Computed values

Task: estimate the DFT (r2SCAN) result for titanium copper germanide (TiCuGe) (Pnma).
Answer: axial strain εa (%) at a volume strain of 1% 0.40, relative change in lattice constant b (%) for a volume expansion of 1% 0.26 and percent expansion of the c axis for 1% volume expansion 0.34